First-principles data

With DFT-PBEsol, we obtain for As2Te5 (space group Fdd2, No. 43) (remark: doubtful) an average electronic part of the relative permittivity of 15.10 and a zero-frequency electronic refractive index (directional average) of 3.886. Calculations on CdCs2S2 (space group Ibam, No. 72) (+0.8% biaxial strain in the (010) plane) with r2SCAN+D3(BJ)-ATM yield an average electronic part of the relative permittivity of 3.747 and a zero-frequency electronic refractive index (directional average) of 1.936. With DFT-PBEsol, we obtain for SeZn (remark: doubtful) an average electronic part of the relative permittivity of 7.437 and a zero-frequency electronic refractive index (directional average) of 2.727. In experiments on SeZn (F-43m), the electronic permittivity is 5.7 and the refractive index is 2.4 (mean value). With r2SCAN+D4, we obtain for Ba2CaSiO5 (space group P-42m) an average electronic part of the relative permittivity of 3.308, a zero-frequency electronic refractive index (directional average) of 1.819 and a birefringence (n_e − n_o) of -0.005. Calculations on AcAs4K2LaLi4 (space group C2/m, No. 12) (+0.5% biaxial strain in the (001) plane) with DFT-PBEsol (remark: doubtful) yield an average electronic part of the relative permittivity of 9.373 and a zero-frequency electronic refractive index (directional average) of 3.062. Calculations on Br2ClI3Rb2Zr (space group Cm, No. 8) with DFT-PBEsol yield an average electronic part of the relative permittivity of 3.959 and a zero-frequency electronic refractive index (directional average) of 1.990. Calculations on Na2Mg2Si2O7 (space group P-31m) with DFT-PBEsol yield an average electronic part of the relative permittivity of 2.868, a zero-frequency electronic refractive index (directional average) of 1.693 and a birefringence (n_e − n_o) of 0.012. Experimentally, Na2Mg2Si2O7 (phase not stated) has a refractive index of 1.641 (at 589 nm, least principal value). Calculations on Be2SeTe (space group P-4m2, No. 115) with r2SCAN+D3(BJ)-ATM yield an average electronic part of the relative permittivity of 6.309, a zero-frequency electronic refractive index (directional average) of 2.512 and a birefringence (n_e − n_o) of -0.002. Calculations on Br6CsInSr (space group P312, No. 149) with DFT-PBEsol yield an average electronic part of the relative permittivity of 2.901, a zero-frequency electronic refractive index (directional average) of 1.703 and a birefringence (n_e − n_o) of -0.091. With DFT-PBEsol, we obtain for Mg6S5Te (space group Cm, No. 8) an average electronic part of the relative permittivity of 4.485 and a zero-frequency electronic refractive index (directional average) of 2.118. With N12, we obtain for BiCl6MgTl (space group P312, No. 149) an average electronic part of the relative permittivity of 3.277, a zero-frequency electronic refractive index (directional average) of 1.810 and a birefringence (n_e − n_o) of -0.074. Calculations on GaIn3S2Te4 (space group P1, No. 1) with DFT-r2SCAN yield an average electronic part of the relative permittivity of 7.165 and a zero-frequency electronic refractive index (directional average) of 2.677. With DFT-PBEsol, we obtain for ZnGa2GeN4 (space group Pm) (on the lattice of ZnAl2GeN4) (remark: doubtful) an average electronic part of the relative permittivity of 6.002 and a zero-frequency electronic refractive index (directional average) of 2.450. Calculations on Rh2O3(II)-type Ga2O3 (+2% biaxial strain in the (100) plane, other dimensions held) with r2SCAN+D3(BJ)-ATM yield an average electronic part of the relative permittivity of 4.345 and a zero-frequency electronic refractive index (directional average) of 2.084. Measurements on unstrained Ga2O3 (C2/m) find a refractive index of 1.84 (single crystal, at 980 nm, lower of two values). Measurements on unstrained Ga2O3 (β, C2/m) find an electronic permittivity of 3.6. Calculations on MgO2S6Zn7 (space group P3m1, No. 156) with DFT-r2SCAN yield an average electronic part of the relative permittivity of 5.089, a zero-frequency electronic refractive index (directional average) of 2.256 and a birefringence (n_e − n_o) of 0.046. With DFT-PBEsol, we obtain for AsGa5P4 (space group R3m, No. 160) (remark: doubtful) an average electronic part of the relative permittivity of 11.15, an isotropic average of the lattice thermal conductivity tensor at 300 K of 41.50 W/(m K), a lattice thermal conductivity perpendicular to the c axis at 300 K of 46.58 W/(m K), a lattice thermal conductivity κ_L along c at 300 K of 31.34 W/(m K), an average lattice thermal conductivity of the isotopically pure crystal at 300 K of 43.42 W/(m K) and a zero-frequency electronic refractive index (directional average) of 3.339. With EV93, we obtain for LaNaNbO6Sc (space group R3, No. 146) an average electronic part of the relative permittivity of 4.246, a zero-frequency electronic refractive index (directional average) of 2.061 and a birefringence (n_e − n_o) of -0.045. With DFT-r2SCAN, we obtain for HfIrMgTl (space group F-43m, No. 216) (remark: doubtful) an average electronic part of the relative permittivity of 20.04 and a zero-frequency electronic refractive index (directional average) of 4.476. Calculations on As2In5P3 (space group C2, No. 5) with DFT-r2SCAN (remark: doubtful) yield an average electronic part of the relative permittivity of 10.88 and a zero-frequency electronic refractive index (directional average) of 3.299. Calculations on Ba2Cu2O3 (space group C2/m, No. 12) with DFT-r2SCAN yield an average electronic part of the relative permittivity of 4.208 and a zero-frequency electronic refractive index (directional average) of 2.051. Calculations on BrK2NaO (space group P4/mmm, No. 123) with DFT-PBEsol (remark: doubtful) yield an average electronic part of the relative permittivity of 3.130 and a zero-frequency electronic refractive index (directional average) of 1.769. Calculations on PbSe2Te2Zn3 (space group Cm, No. 8) with DFT-PBEsol yield an average electronic part of the relative permittivity of 10.17 and a zero-frequency electronic refractive index (directional average) of 3.189. With DFT-PBEsol, we obtain for epsilon-In2S3 (remark: doubtful) an average electronic part of the relative permittivity of 9.479 and a zero-frequency electronic refractive index (directional average) of 3.079. When In2S3 (I41/amd) is measured, the electronic permittivity is 6.5. When In2S3 (γ, P-3m1) is measured, the refractive index is 3.06 (300 K, As-doped). With DFT-PBEsol, we obtain for F5In4Li (space group I4/m, No. 87) (remark: doubtful) an average electronic part of the relative permittivity of 7.598 and a zero-frequency electronic refractive index (directional average) of 2.756. Calculations on Cd3MgSe6Zn2 (space group P3m1, No. 156) with DFT-PBEsol (remark: doubtful) yield an average electronic part of the relative permittivity of 7.038 and a zero-frequency electronic refractive index (directional average) of 2.653. With DFT-PBEsol, we obtain for CuInS3Sn (space group P2_1/m, No. 11) (remark: doubtful) an average electronic part of the relative permittivity of 15.07 and a zero-frequency electronic refractive index (directional average) of 3.882. With DFT-PBEsol, we obtain for AlBGa2P4 (space group Amm2, No. 38) (-4.5% uniaxial strain along [010]) (remark: doubtful) an average electronic part of the relative permittivity of 10.59 and a zero-frequency electronic refractive index (directional average) of 3.254. With DFT-PBEsol, we obtain for In2PbCl6 (space group R3) an average electronic part of the relative permittivity of 4.007 and a zero-frequency electronic refractive index (directional average) of 2.002. With HLE16, we obtain for BCu2GaSe4 (space group I-4, No. 82) an average electronic part of the relative permittivity of 7.037 and a zero-frequency electronic refractive index (directional average) of 2.653. Calculations on CsKMg2As2 (space group P4mm) with DFT-PBEsol (remark: doubtful) yield an average electronic part of the relative permittivity of 7.191 and a zero-frequency electronic refractive index (directional average) of 2.682. Calculations on Cu2S2SiTe (space group Imm2, No. 44) with DFT-r2SCAN (remark: doubtful) yield an average electronic part of the relative permittivity of 8.925 and a zero-frequency electronic refractive index (directional average) of 2.987. Calculations on Sr2SiSe5 (space group Cm) with DFT-PBEsol (remark: doubtful) yield an average electronic part of the relative permittivity of 7.275 and a zero-frequency electronic refractive index (directional average) of 2.697.